Computed values

1. gaseous AlMe2(OPh), name: dimethyl(phenoxo)aluminium: G0W0@ωB97X-D3(BJ)//ωB97X-D3(BJ) (remark: not checked against measurements) binding energy of the occupied level numbered 14 from the HOMO, degenerate sets counted once 15.4 eV, binding energy of the occupied level numbered 15 from the HOMO, degenerate sets counted once 16.3 eV, binding energy of the occupied level numbered 16 from the HOMO, degenerate sets counted once 17.4 eV, binding energy of the occupied level numbered 17 from the HOMO, degenerate sets counted once 19.3 eV, binding energy of the occupied level numbered 18 from the HOMO, degenerate sets counted once 19.7 eV, binding energy of the occupied level numbered 19 from the HOMO, degenerate sets counted once 22.1 eV
2. gaseous GaMe2(acac), name: (acetylacetonato)dimethylgallium: G0W0@ωB97X-D3(BJ)//ωB97X-D3(BJ) (remark: not checked against measurements) binding energy of the occupied level numbered 14 from the HOMO, degenerate sets counted once 15.2 eV, binding energy of the occupied level numbered 15 from the HOMO, degenerate sets counted once 15.5 eV, binding energy of the occupied level numbered 16 from the HOMO, degenerate sets counted once 16.5 eV, binding energy of the occupied level numbered 17 from the HOMO, degenerate sets counted once 16.7 eV, binding energy of the occupied level numbered 18 from the HOMO, degenerate sets counted once 18.3 eV, binding energy of the occupied level numbered 19 from the HOMO, degenerate sets counted once 19.5 eV
3. gaseous SnF4(PMe3), name: tetrafluoro(trimethylphosphine)tin: G0W0@ωB97X-D3(BJ)//ωB97X-D3(BJ) (remark: not checked against measurements) binding energy of the occupied level numbered 14 from the HOMO, degenerate sets counted once 24.0 eV, binding energy of the occupied level numbered 15 from the HOMO, degenerate sets counted once 25.9 eV, binding energy of the occupied level numbered 16 from the HOMO, degenerate sets counted once 34.8 eV, binding energy of the occupied level numbered 17 from the HOMO, degenerate sets counted once 35.4 eV
4. gaseous InCl2(OPh), name: dichloro(phenoxo)indium: G0W0@ωB97X-D3(BJ)//ωB97X-D3(BJ) (remark: not checked against measurements) binding energy of the occupied level numbered 14 from the HOMO, degenerate sets counted once 17.4 eV, binding energy of the occupied level numbered 15 from the HOMO, degenerate sets counted once 19.4 eV, binding energy of the occupied level numbered 16 from the HOMO, degenerate sets counted once 20.0 eV, binding energy of the occupied level numbered 17 from the HOMO, degenerate sets counted once 23.1 eV, binding energy of the occupied level numbered 18 from the HOMO, degenerate sets counted once 23.7 eV, binding energy of the occupied level numbered 19 from the HOMO, degenerate sets counted once 24.6 eV
5. gaseous SbH(NHMe)2, name: hydridobis(methylamido)antimony: G0W0@ωB97X-D3(BJ)//ωB97X-D3(BJ) (remark: not checked against measurements) binding energy of the occupied level numbered 14 from the HOMO, degenerate sets counted once 26.7 eV
6. gaseous Zn(dmae)2, name: bis(2-dimethylaminoethoxo)zinc: G0W0@ωB97X-D3(BJ)//ωB97X-D3(BJ) (remark: not checked against measurements) binding energy of the occupied level numbered 14 from the HOMO, degenerate sets counted once 14.6 eV, binding energy of the occupied level numbered 15 from the HOMO, degenerate sets counted once 14.6 eV, binding energy of the occupied level numbered 16 from the HOMO, degenerate sets counted once 15.1 eV, binding energy of the occupied level numbered 17 from the HOMO, degenerate sets counted once 15.4 eV, binding energy of the occupied level numbered 18 from the HOMO, degenerate sets counted once 15.4 eV, binding energy of the occupied level numbered 19 from the HOMO, degenerate sets counted once 16.0 eV
7. gaseous SnF4(SMe2), name: (dimethyl sulfide)tetrafluorotin: G0W0@ωB97X-D3(BJ)//ωB97X-D3(BJ) (remark: not checked against measurements) binding energy of the occupied level numbered 14 from the HOMO, degenerate sets counted once 18.4 eV, binding energy of the occupied level numbered 15 from the HOMO, degenerate sets counted once 21.4 eV, binding energy of the occupied level numbered 16 from the HOMO, degenerate sets counted once 24.3 eV, binding energy of the occupied level numbered 17 from the HOMO, degenerate sets counted once 26.8 eV, binding energy of the occupied level numbered 18 from the HOMO, degenerate sets counted once 35.4 eV, binding energy of the occupied level numbered 19 from the HOMO, degenerate sets counted once 36.0 eV
8. gaseous AlBr3(thf), name: tribromo(tetrahydrofuran)aluminium: G0W0@ωB97X-D3(BJ)//ωB97X-D3(BJ) (remark: not checked against measurements) binding energy of the occupied level numbered 14 from the HOMO, degenerate sets counted once 16.6 eV, binding energy of the occupied level numbered 15 from the HOMO, degenerate sets counted once 18.5 eV, binding energy of the occupied level numbered 16 from the HOMO, degenerate sets counted once 18.9 eV, binding energy of the occupied level numbered 17 from the HOMO, degenerate sets counted once 21.2 eV, binding energy of the occupied level numbered 18 from the HOMO, degenerate sets counted once 21.3 eV, binding energy of the occupied level numbered 19 from the HOMO, degenerate sets counted once 23.4 eV